Calculated properties

Q: What does kinetic Monte Carlo on r²SCAN give for oxygen on Ru(0001), after 1.5 L of O2 at 200 K?
A: The oxygen surface coverage is 0.055 ML.

Q: What does kinetic Monte Carlo on the mean of r²SCAN and BEEF-vdW give for O_ads on W(110) (O₂ dose 10 L, dosing temperature 300 K)?
A: The oxygen surface coverage is 0.64 ML.